We ran r2SCAN+rVV10 on the reaction BCl3 → BCl2* + Cl* (dissociative adsorption) on bare wurtzite ZnO(10-10) (1.34 nm² cell) and found that its length of the new B-O bond in the product is 1.33 Å and its length of the new Cl-Zn bond in the product is 2.30 Å.